Simulation summary

SnCo$_3$Mo$_3$GeSi$_2$ (Pm) by DFT-r2SCAN → atomic volume 14.5 Å³ per atom
Ga$_6$In$_6$AsP$_2$Sb$_9$ (P1) by DFT-PBEsol → atomic volume 29.4 Å³ per atom